DFT results

crystal & theory & remark & Allen-Feldman thermal conductivity (600 K) [W/(m K)] \\
\hline
a-Zn$_{0.35}$Si$_{0.3}$W$_{0.2}$Sn$_{0.15}$O$_{1.85}$ & r2SCAN+rVV10 & a learned potential made the glass; this method failed its lab check; its conductivities tend to be low & 0.617 \\